With DFT (r2SCAN), we obtain for BaAg$_2$CuTe$_3$ in #11 an E$_{form}$ of -0.62 eV per atom. With r2SCAN+rVV10, we obtain for LuZnSi in #187 an E$_{form}$ of -0.63 eV per atom. Calculations on Ba$_2$AcN$_2$I in #7 (NSP calculation) with r2SCAN+rVV10 yield an E$_{form}$ of -1.31 eV per atom. Calculations on SrPd2P2 in I4/mmm with DFT (r2SCAN) yield an E$_{form}$ of -0.91 eV per atom. Calculations on Cs$_2$LiRhBr$_6$ in #164 with r2SCAN+rVV10 yield an E$_{form}$ of -1.45 eV per atom. With r2SCAN+rVV10, we obtain for BiBrF2 in P-3m1 an E$_{form}$ of -1.96 eV per atom. With DFT (r2SCAN), we obtain for CsNa2Ag3P2 in R-3m an E$_{form}$ of -0.36 eV per atom. Calculations on K2PbO3 in Cmc21 with DFT (r2SCAN) yield an E$_{form}$ of -1.37 eV per atom.